With DFT-r2SCAN, we obtain for an O vacancy with added 2 F near the interface of amorphous Al2O3 on β-Ga2O3(-201) (d_int = 1.1 Å (in a-Al2O3, from interface #1)) (remark: one site in one model; shallow levels aren't counted) a stable charge across the gap of β-Ga2O3 of 0.00 e.